Simulation summary

At the r2SCAN-D4/SMD//B3LYP-D4 level, the wet-etch scission of the Si-O linkage of the low-k or silane-monolayer model cluster Si(C(CH<sub>3</sub>)<sub>3</sub>)(OH)<sub>2</sub>-OSiH<sub>3</sub> by HF in the presence of H<sub>3</sub>O⁺ (associative route in 1 M pre-associated etchant with 3 extra explicit solvent waters) (remark: this method missed its lab check; in ωB97M-V/SMD it lies below a neighboring minimum, so is no barrier from that side) shows a ΔG‡ for H transfer via TS3 measured from the separated reactants at 25 °C of 55.8 kJ mol⁻¹ and a ΔG‡ of TS4 (Si–O bond scission) measured from the separated reactants at 25 °C of 55.2 kJ mol⁻¹. At the HSE level, Os on Si's site in β-Si3N4 in P63/m (charge +2, spin 1, about Cs symmetry, nucleus: Si with 4 N at 1.71 to 1.76 Å, 3.02 Å from the atom with the most spin, mean of 2 alike) (remark: the ground state is unsure) shows a spin-up minus spin-down electron count in the atom's Voronoi cell of 0.011 electrons, an atomic s spin population ρ<sub>s</sub> (PAW sphere) of 0.001 electrons, a p-projected spin magnetization within the atom's PAW sphere of 0.004 electrons and a d contribution to the site's PAW-sphere spin magnetisation of 0.003 electrons. According to HSE06 (relaxed in HSE06), interstitial oxygen in amorphous indium gallium zinc oxide (In:Ga:Zn = 1:3:6) (remark: a learned potential made the glass; not checked against measurements, and a related check on crystals missed) has a site-to-site standard deviation of the 0/-2 thermodynamic transition level of 0.14 eV, a site-to-site standard deviation of the 0/-1 thermodynamic transition level of 0.29 eV and a standard deviation over sites of the (0/-1) transition level above the valence band maximum of 0.30 eV. According to LAK ΔSCF on r2SCAN geometries, a hydroxyl's O at interstitial H (charge +1) in amorphous In-Ga-Zn oxide (In:Ga:Zn = 1:1:2) (remark: a learned potential made the glass; without the cell's charged background, about 0.2 eV higher per unit of positive charge; some sites include a lasting rearrangement of the glass) has a ΔE<sub>B</sub>(O 1s) relative to the O average in the defect-free film (mean of the 3 sites coordinated to 1 In, 1 Ga and 1 Zn) of 2.01 eV, a chemical shift of the O 1s binding energy with respect to its average in the defect-free film, averaged over the 9 O atoms bound to 1 In and 2 Zn of 1.63 eV and an O 1s BE shift vs. the defect-free film's O mean (average of the 3 sites with 3 Zn as bonded neighbors) of 1.57 eV. At the RPBE//rev-vdW-DF2 level, the surface reaction NH<sub>2</sub>NH_ads → NHNH_ads + H_ads on single-crystal Rh(100) shows an activation barrier relative to the adsorbed reactant of 0.73 eV. At the GGA-PBEsol level, the clean W-terminated WC(0001) surface with an adsorbed Nb_3 cluster (putative global minimum, unreacted with the surface) (remark: the same calculation in r2SCAN+rVV10 missed its lab check; the program warned about an electronic state) shows a cluster binding energy per atom with respect to atoms in vacuum (> 0 if bound) of 6.95 eV. At the BEEF-vdW on rev-vdW-DF2 geometries level, an ordered monolayer of the carboxylic acid C12H25NO2 (R-COOH → RCOO* + ½ H2, R = 11-aminoundecyl) on bare Ag(111) (4.63 molecules per nm², 1 per cell) (remark: not checked against measurements) shows an energy of reaction per attached molecule starting from the unfunctionalised substrate and the gas (negative if downhill) of -0.75 eV and a Φ<sub>bare</sub> of 4.65 eV. At the HSE06 on r2SCAN+rVV10 geometries level, polar orthorhombic Pca2₁ HfO<sub>2</sub> with Si on an Hf site paired with a vacant O site at the 180° domain wall on (010) (no sign change of the tetragonal order parameter at the wall, polar sheets in register, charge 0 defect at (x, y, z) = (0, 0, 0) and (0.25, -0.25, 0.25) of the nonpolar parent cell, 3-fold O site, one such defect every 53 Å² of wall) (remark: not checked against measurements; the defect partly reverses its neighbours) shows an energy difference between the two domains (absolute value) of 0.384 eV. According to HSE06 ΔSCF, a Si atom (bonded to 3 O at 1.59 Å and 1 F at 1.64 Å; bonded to the added F; 1.7 Å into the amorphous SiO2 from the interface) at an O vacancy with added F (charge +1; 0.5 Å into the amorphous SiO2 from the interface) in a stack of a-SiO<sub>2</sub>-coated a-InGaZnO<sub>4</sub> (model structure 2) (remark: atoms' shifts narrowly missed their lab check; one small model of the interface; includes a wider rearrangement of the stack; the frozen core made Si's shifts 12% too large in test molecules) has a ΔBE (Si 2p, same atom, with defect minus without) of 1.05 eV. At the GGA-PBEsol level, wurtzite GaN with Sr on 16.7% of the cation sites and Sn on 16.7% of the cation sites (stress-free, one quasi-random Ga32Sr8Sn8N48 cell) (remark: the same calculation in HSE06 missed its lab check) shows a computed bandgap energy (counting any defect levels) of 0.2 eV. At the r²SCAN level, an O atom (bonded to 3 In; 2.52 Å from the defect) at interstitial H (charge +1; as a hydroxyl; nearest metals In at 2.4 Å, In at 2.6 Å, In at 2.6 Å, In at 2.8 Å and In at 2.9 Å) in indium gallium oxide (amorphous, 3 In per 1 Ga) (remark: not checked against measurements; a learned potential made the glass; without the cell's charged background, about 0.2 eV higher per unit of positive charge; with the core hole its sign may differ) shows an initial-state O 1s core-level binding energy shift relative to the O average in the defect-free film of -0.09 eV and an O 1s binding energy shift without final-state effects, relative to the same atom in the absence of the defect of 0.08 eV. According to rev-vdW-DF2, Hf(CpH)(NH2)Cp adsorbed on Hf/N-terminated HfN(100) has a Bader net charge Q<sub>ads</sub> of -0.51 e, a work function change upon adsorption at one adsorbate per 1.54 nm² of 0.03 eV and a maximum harmonic vibrational wavenumber of the adsorbate of 3441 cm-1.